Simulation summary

According to HSE06, a neutral aluminum-on-palladium antisite (AlPd) in Al4 Ca2 Pd1 Pt3 (P-4m2) (supercell size: 40 atoms, reference: pure elements) (remark: doubtful: it includes the strain energy of another functional's geometry) has an energy of formation of 1.78 eV.

At the HSE06 level, a neutral germanium vacancy defect (VGe) in Ca1 Ge2 Ir2 (I4/mmm) (supercell size: 25 atoms, reference: pure elements) (remark: doubtful: it includes the strain energy of another functional's geometry) shows an energy of formation of 3.56 eV.

According to HSE06, a neutral Ti interstitial in ZnTiNb2O8 (P2) (24-atom cell, from the pure elements) (remark: doubtful: it includes the strain energy of another functional's geometry) has an energy of formation of -0.37 eV.

At the r2SCAN level, a neutral nitrogen vacancy defect (VN) in Mo1 N3 Ta2 (P-62m) (supercell size: 36 atoms, reference: pure elements) shows an energy of formation of 2.39 eV.

At the LDA level, a neutral hafnium vacancy defect (VHf) (15-fold site) in Hf5 Ir1 Ni2 (Fmmm) (supercell size: 32 atoms, reference: pure elements) (remark: doubtful: it includes the strain energy of another functional's geometry) shows an energy of formation of 3.48 eV.

According to r2SCAN, a neutral manganese self-interstitial (Mn(i)) in ilmenite-type CoMnO3 (supercell size: 40 atoms, reference: pure elements) has an energy of formation of 1.16 eV.

According to r²SCAN+D3(BJ)-ATM, a neutral B vacancy (site 2 of 6) in Na3B20 (Cmmm) (46-atom cell, B-rich) has an energy of formation of 3.89 eV.

At the r2SCAN level, a neutral platinum vacancy defect (VPt) (site 3 of 4) in Co1 Cu2 Pt9 (P4/mmm) (supercell size: 48 atoms, reference: pure elements) (remark: doubtful: the run may have ended in a false, metastable or unconverged electronic or spin state) shows an energy of formation of 1.72 eV.

According to HSE06, a neutral Sn-on-Ni antisite in Ni3InSnSe2 (R-3m) (28-atom cell, from the pure elements) (remark: doubtful: it includes the strain energy of another functional's geometry) has an energy of formation of 2.66 eV.

At the PBEsol level, a neutral Sr-on-Pt antisite in SrCa3Pt (Pm-3m) (40-atom cell, from the pure elements) shows an energy of formation of 4.51 eV.

According to HSE06, a neutral sulfur vacancy defect (VS) in ordered BeZn2S0.5Se2.5 (P3m1) (supercell size: 48 atoms, reference: pure elements) has an energy of formation of 4.21 eV.

At the r²SCAN+rVV10 level, a neutral carbon interstitial (C(i)) in Cr2 Mo1 (P6_3/mmc) (in the chromium-rich limit, using a cell of 36 atoms) shows an energy of formation of 0.20 eV.

At the r2SCAN level, a neutral scandium vacancy defect (VSc) (next to 4 As and 2 Se) in As4 Sc5 Se1 (I4/m) (supercell size: 30 atoms, reference: pure elements) shows an energy of formation of 3.70 eV.

At the r2SCAN level, a neutral Mg vacancy in MgSc2Sn (P4/mmm) (32-atom cell, from the pure elements) shows an energy of formation of 1.00 eV.

According to HSE06, a neutral O vacancy in Cs2UO2Cl4 (C2/m) (36-atom cell, from the pure elements) (remark: doubtful: it includes the strain energy of another functional's geometry) has an energy of formation of 3.97 eV.

At the PBEsol level, a neutral titanium vacancy defect (VTi) (site 1 of 5) in In3 Pt1 Ti12 (P4/mmm) (supercell size: 32 atoms, reference: pure elements) shows an energy of formation of 1.24 eV.